Simulation summary

crystal, system, theory, remark, result
gaseous SiF3(dmp), name: (3-dimethylaminopropyl)trifluorosilane, ωB97X-D3(BJ), -, Hirshfeld charge of the silicon atom 0.48 e; least positive Hirshfeld charge at a single F center -0.24 e; most positive stockholder (Hirshfeld) charge of any F atom -0.20 e; Hirshfeld charge on the 3-dimethylaminopropyl ligand 0.17 e
gaseous SiHF2Br⁺, "doublet, cation of: bromodifluorosilane", ωB97X-D3(BJ), -, Hirshfeld charge of the silicon atom 0.69 e; Hirshfeld charge of the hydrogen atom 0.02 e; Hirshfeld charge q(F) per atom -0.12 e; Hirshfeld charge of the bromine atom 0.53 e; Hirshfeld spin on Si 0.02; Hirshfeld spin on H 0.00
gaseous SiF(OH)⁺, "doublet, cation of: fluoro(hydroxo)silicon", ωB97X-D3(BJ), -, Hirshfeld charge of the silicon atom 0.99 e; Hirshfeld charge of the fluorine atom -0.07 e; Hirshfeld charge on the OH ligand 0.09 e; Hirshfeld spin on Si 0.77; Hirshfeld spin on F 0.09; Hirshfeld ρ_s(OH ligand) 0.14
gaseous SiFCl3⁻, "doublet, anion of: trichlorofluorosilane", ωB97X-D3(BJ), -, Hirshfeld charge of the silicon atom 0.19 e; Hirshfeld charge of the fluorine atom -0.24 e; least positive Hirshfeld charge at a single Cl center -0.35 e; most positive stockholder (Hirshfeld) charge of any Cl atom -0.24 e; Hirshfeld spin on Si 0.54; Hirshfeld spin on F 0.02
gaseous SiHFClBr⁻, "doublet, anion of: bromochlorofluorosilane", ωB97X-D3(BJ), -, Hirshfeld charge of the silicon atom 0.14 e; Hirshfeld charge of the hydrogen atom -0.11 e; Hirshfeld charge of the fluorine atom -0.25 e; Hirshfeld charge of the chlorine atom -0.36 e; Hirshfeld charge of the bromine atom -0.42 e; Hirshfeld spin on Si 0.58
gaseous SiS2⁻, "doublet, anion of: silicon disulfide", ωB97X-D3(BJ), -, Hirshfeld charge of the silicon atom 0.02 e; Hirshfeld charge q(S) per atom -0.51 e; Hirshfeld spin on Si 0.58; per-atom S Hirshfeld spin population 0.21
gaseous SiCl3(NHMe)⁻, "doublet, anion of: trichloro(methylamino)silane", ωB97X-D3(BJ), -, Hirshfeld charge of the silicon atom 0.19 e; least positive Hirshfeld charge at a single Cl center -0.36 e; most positive stockholder (Hirshfeld) charge of any Cl atom -0.26 e; Hirshfeld charge on the methylamido ligand -0.24 e; Hirshfeld spin on Si 0.55; min. Hirshfeld spin on one Cl atom 0.07
gaseous SiCl4⁻, "doublet, anion of: silicon tetrachloride", ωB97X-D3(BJ), -, Hirshfeld charge of the silicon atom 0.15 e; least positive Hirshfeld charge at a single Cl center -0.34 e; most positive stockholder (Hirshfeld) charge of any Cl atom -0.23 e; Hirshfeld spin on Si 0.51; min. Hirshfeld spin on one Cl atom 0.04; maximum Hirshfeld spin population ρ_s(Cl) 0.20
gaseous SiBrI, name: bromoiodosilylene, ωB97X-D3(BJ), -, Hirshfeld charge of the silicon atom 0.21 e; Hirshfeld charge of the bromine atom -0.12 e; Hirshfeld charge of the iodine atom -0.09 e
gaseous SiHClBrI, name: bromochloroiodosilane, ωB97X-D3(BJ), -, Hirshfeld charge of the silicon atom 0.27 e; Hirshfeld charge of the hydrogen atom -0.05 e; Hirshfeld charge of the chlorine atom -0.10 e; Hirshfeld charge of the bromine atom -0.08 e; Hirshfeld charge of the iodine atom -0.04 e
gaseous SiMe4⁺, "doublet, cation of: tetramethylsilane", ωB97X-D3(BJ), -, Hirshfeld charge of the silicon atom 0.53 e; least positive methyl ligand charge (Hirshfeld) 0.05 e; most positive Hirshfeld ligand charge q(CH3) 0.33 e; Hirshfeld spin on Si 0.17; lowest Hirshfeld ligand spin population ρ_s(CH3) 0.04; maximum Hirshfeld α − β electron population of any one Me ligand 0.69
gaseous SiF3(OCH2CF3)⁻, "doublet, anion of: trifluoro(2,2,2-trifluoroethoxy)silane", ωB97X-D3(BJ), the ion is at best metastable, "Hirshfeld charge of the silicon atom 0.24 e; algebraically smallest Hirshfeld (stockholder) charge on one fluorine atom bound solely to the central silicon -0.30 e; most positive Hirshfeld partial charge on a single terminal F at the Si centre -0.28 e; Hirshfeld charge on the 2,2,2-trifluoroethoxo ligand -0.36 e; Hirshfeld spin on Si 0.71; min. Hirshfeld spin pop. per terminal F on central Si 0.03"
gaseous Si(NMe2)2(OEt)⁺, "singlet, cation of: bis(dimethylamido)(ethoxo)silicon", ωB97X-D3(BJ), -, Hirshfeld charge of the silicon atom 0.67 e; Hirshfeld charge per dimethylamido ligand 0.14 e; Hirshfeld charge on the ethoxy ligand 0.04 e
gaseous Si(NH3)⁻, "quartet, in loosely held pieces, anion of: amminesilicon", ωB97X-D3(BJ), -, Hirshfeld charge of the silicon atom -0.91 e; Hirshfeld spin on Si 2.89
gaseous SiMe(OEt)⁺, "doublet, cation of: ethoxo(methyl)silicon", ωB97X-D3(BJ), -, Hirshfeld charge of the silicon atom 0.71 e; Hirshfeld fragment charge of the CH3 ligand 0.16 e; Hirshfeld charge on the ethoxy ligand 0.13 e; Hirshfeld spin on Si 0.67; methyl Hirshfeld spin population 0.20; Hirshfeld spin on the OEt group 0.13
gaseous Si(OMe), name: methoxosilicon, ωB97X-D3(BJ), -, Hirshfeld charge of the silicon atom 0.14 e; methoxo ligand charge (Hirshfeld) -0.14 e; Hirshfeld spin on Si 0.89; OCH3 group spin population (Hirshfeld) 0.11